{"formula": "Ag2In", "case": "(101) film, about 8 Å thick ({610} on the underlying cubic axes), with Bi for the outermost In", "xc": "r²SCAN", "electron work function [eV]": 4.23}
{"formula": "Sc5Bi4Te", "sg": "I4/m", "case": "(100) surface, 9.3 Å film", "xc": "GGA-PBEsol", "surface energy σ [J/m2]": 0.76}
{"formula": "Ba2AgAuPb12", "sg": "I4/mmm", "xc": "r²SCAN", "average volume per atom [Å^3/atom]": 33.6}
{"formula": "Pt6In8Si", "sg": "R-3", "xc": "r²SCAN+SOC", "calculated Eg [eV]": 0.00}
{"formula": "(10-10)-oriented 3R-AgAlO2 surface", "case": "6.7 Å film", "xc": "GGA-PBEsol", "electron work function [eV]": 5.42}
{"formula": "Y2MnSe4", "sg": "I41/amd", "case": "In substituting for Mn, 1 in 4", "xc": "LDA", "remark": "doubtful: the moment doesn't fit the electron count, so bands are partly filled on this k-mesh", "calculated energy separation between the highest filled and lowest empty states [eV]": 0.000}
{"formula": "Cr3Ta2NbC6", "sg": "P3m1", "case": "P substituting for C (site 5 of 6), 1 in 24", "xc": "PET-OMat-S (machine-learned potential)", "substitution energy E_sub [eV]": 0.14}
{"formula": "(001)-oriented B1 NaH surface", "case": "11.9 Å film", "xc": "LDA", "surface energy σ [J/m2]": 0.29}
{"formula": "Sr2Au6AgZn", "sg": "C2/m, no. 12", "case": "neutral native Zn interstitial, 30-atom cell, from the pure elements", "xc": "GGA-PBEsol", "defect formation energy [eV]": -0.65}
{"formula": "D03 Ta3W", "sg": "Fm-3m", "case": "(110) surface, 4.6 Å film", "xc": "r²SCAN+SOC", "DOS near EF (about ±0.2 eV) [states/eV per atom]": 1.321}
{"formula": "Ti6AlPb", "sg": "P-3m1, no. 164", "xc": "vdW-DF3-opt1", "remark": "doubtful: it includes the strain energy of another functional's geometry", "formation enthalpy [eV atom⁻¹]": -0.18}
{"formula": "Pd3CuO6", "sg": "R3, no. 146", "case": "neutral interstitial H, 40-atom cell", "xc": "HISS", "DOS near EF (about ±0.4 eV) [states/eV per atom]": 0.304}
{"formula": "ScNiCu", "sg": "I4mm", "case": "(110) surface, 6.8 Å film", "xc": "HSE", "DOS near EF (about ±0.2 eV) [states/eV per atom]": 0.401}
{"formula": "(100)-oriented K2PdS2 surface", "sg": "Immm, no. 71", "case": "7.2 Å film", "xc": "SCAN+rVV10", "remark": "doubtful: it includes the strain energy of another functional's geometry", "surface energy σ [J/m2]": 0.97}
{"formula": "NaLi2Au3C6", "sg": "R32, no. 155", "xc": "PET-OMAD-S (machine-learned potential)", "average volume per atom [Å^3/atom]": 17.4}
{"formula": "HfZr3Al2", "sg": "P-3m1, no. 164", "xc": "GGA-PBEsol", "bulk elastic modulus [GPa]": 112}
{"formula": "Cs4K3RbHg4Te4", "sg": "P222, no. 16", "xc": "HSE", "formation enthalpy [eV atom⁻¹]": -0.83}
{"formula": "Y8Ge3PS4", "sg": "R-3m", "case": "neutral Y interstitial, 32-atom cell, from the pure elements", "xc": "PET-OMat-S (machine-learned potential)", "defect formation energy [eV]": 4.05}
{"formula": "Yb4H4BrCl3", "sg": "I4mm, no. 107", "xc": "GGA-PBEsol", "remark": "doubtful: it relaxed to a cell whose proportions differ from the given one's by over 8%", "electron band mass [m0]": 0.62}
{"formula": "(010)-oriented GdF3 surface", "sg": "Pnma, no. 62", "case": "7.0 Å film", "xc": "GGA-PBEsol", "ionization potential (IP) [eV]": 8.77}
{"formula": "CsKNiC4N4", "sg": "C2/c, no. 15", "case": "neutral N vacancy (site 1 of 2), 44-atom cell", "xc": "TM", "calculated widest band gap in the vicinity of the Fermi level [eV]": 1.367, "calculated energy separation between the highest filled and lowest empty states [eV]": 1.367}
{"formula": "CsNa2CuS2", "sg": "I4mm", "xc": "HSE", "calculated widest band gap in the vicinity of the Fermi level [eV]": 3.247, "calculated energy separation between the highest filled and lowest empty states [eV]": 3.247}
{"formula": "La2PdAl6", "sg": "P-3m1, no. 164", "xc": "PET-OMAD-S (machine-learned potential)", "average volume per atom [Å^3/atom]": 19.8}
{"formula": "(010)-oriented SrV2O6 surface", "sg": "C2/m, no. 12", "case": "3.6 Å film", "xc": "HSE", "ionization potential (IP) [eV]": 7.95}
{"formula": "HfSnO4", "sg": "Pmmm, no. 47", "case": "neutral Hf vacancy (site 2 of 2), 24-atom cell", "xc": "GGA-PBEsol", "total spin moment per cell [μB]": 4, "largest local magnetic moment (spin contribution) [μB]": 0.811}
{"formula": "Au8Cu", "sg": "I4/mmm, no. 139", "xc": "r²SCAN", "formation enthalpy [eV atom⁻¹]": -0.01}
{"formula": "(10-10)-oriented ScCuIn surface", "sg": "P-62m, no. 189", "case": "19.0 Å film", "xc": "GGA-PBEsol", "electron work function [eV]": 3.80}
{"formula": "MgCu6Al", "sg": "P-6m2, no. 187", "xc": "WC", "DOS near EF (about ±0.4 eV) [states/eV per atom]": 0.293}
{"formula": "Rh3CrAs4", "sg": "Pm, no. 6", "xc": "r²SCAN", "magnetization M [μB per atom]": 0.22}
{"formula": "(001)-oriented Ba2MgO3 surface", "sg": "C2/c, no. 15", "case": "12.5 Å film", "xc": "GGA-PBEsol", "surface energy σ [J/m2]": 0.73}
{"formula": "(001)-oriented BaAu2SiSe4 surface", "sg": "I222, no. 23", "case": "8.2 Å film", "xc": "GGA-PBEsol", "conduction band minimum below the vacuum level [eV]": 3.73}
{"formula": "CaV2O5", "sg": "P2_1/m, no. 11", "case": "Bi replacing Ca, 1 in 4", "xc": "GGA-PBEsol", "remark": "doubtful: it relaxed to a cell whose proportions differ from the given one's by over 8%", "total spin moment per cell [μB]": 0.009, "largest local magnetic moment (spin contribution) [μB]": 0.848}